Simulation summary

| Formula | Symmetry | Method | Maximum local spin moment [Bohr magnetons] |
|---|---|---|---|
| CaTi2S4 | Fd-3m | DFT (LDA) | 0.483 |